DFT results

## trigonal KLiTiI$_{6}$ (P312)
r2SCAN+rVV10 results
energy above the convex hull: 44 meV atom⁻¹
cohesive energy of the solid: 2.90 eV per atom
mass density: 4.11 g/cm³
ΔE$_{f}$ with SOC: -1.093 eV per atom

## tetragonal Sc$_{3}$Ru$_{2}$Cd (P4/mmm)
r2SCAN results
formation energy: -0.57 eV per atom